Simulation summary

harmonic transition-state theory on r2SCAN+rVV10//rev-vdW-DF2 run on *CHNH2 → *CNH2 + *H over Mo(110) (remark: the same calculation in rev-vdW-DF2 missed its lab check on barriers) finished: 200 °C forward rate constant, log10(k/s⁻¹) = 10.4, 300 °C forward rate constant, log10(k/s⁻¹) = 10.9, 400 °C forward rate constant, log10(k/s⁻¹) = 11.2, log10(k_rev/s⁻¹) at 300 °C, per site at unit coverages = 4.7
harmonic transition-state theory on RPBE//rev-vdW-DF2 run on RuO3(OH)* + H* → RuO3* + H2O* on Ru(0001) (remark: a lower path, on which other bonds change too, may exist) finished: log10 of the forward reaction rate per site in s⁻¹ at unit coverages and 200 °C = 1.8, log10 of the forward reaction rate per site in s⁻¹ at unit coverages and 300 °C = 4.1, log10 of the forward reaction rate per site in s⁻¹ at unit coverages and 400 °C = 5.7, log10(k_rev/s⁻¹) at 300 °C, per site at unit coverages = -0.5